## amorphous InGaZnO4, O atom (bonded to 1 In, 2 Ga and 1 Zn; 2.85 Å from the defect) at interstitial H (charge +1; as a hydroxyl; nearest metals Zn at 2.3 Å, In at 2.5 Å, Zn at 2.6 Å, Ga at 2.6 Å and Zn at 2.8 Å)
r2SCAN results
remark: such values missed their lab check; a learned potential made the glass
¹⁷O QCC (C_Q): -2.08 MHz
quadrupolar asymmetry: 0.72